Calculated properties

gas-phase formation of In(CH<sub>3</sub>O)<sub>3</sub> and HCl from In(CH<sub>3</sub>O)<sub>2</sub>Cl and CH<sub>3</sub>OH by protonolysis | ωB97X-D3(BJ) | In-O distance (new bond in the first product) 1.97 Å | In-O Mayer bond order (new bond in the first product) 0.96 | Hirshfeld charge on the In in the first product 0.81 e | H-Cl distance (new bond in the second product) 1.28 Å | H-Cl Mayer bond order (new bond in the second product) 0.99
gas-phase reaction of InF<sub>3</sub> with CH<sub>3</sub>CH(CH<sub>3</sub>)OH to form In(CH<sub>3</sub>CH(CH<sub>3</sub>)O)F<sub>2</sub> by proton transfer and HF elimination | ωB97X-D3(BJ) | In-O distance (new bond in the first product) 1.95 Å | In-O Mayer bond order (new bond in the first product) 1.01 | Hirshfeld charge on the In in the first product 0.87 e | H-F distance (new bond in the second product) 0.93 Å | H-F Mayer bond order (new bond in the second product) 0.97
TS3 of aqueous In-O bond cleavage in InCl<sub>2</sub>(H<sub>2</sub>O)-OIn(OH)<sub>2</sub>(H<sub>2</sub>O) (an In<sub>2</sub>O<sub>3</sub> cluster model) by H<sub>2</sub>O<sub>2</sub> with its O-O bond intact, 3 further explicit waters, etchant at 1 mol/L, a path on which the metal first binds the new group; at this point: In-O breaks | B3LYP-D4/C-PCM | In-O distance (bond to the leaving group) 3.036 Å | magnitude of the imaginary frequency 84 cm-1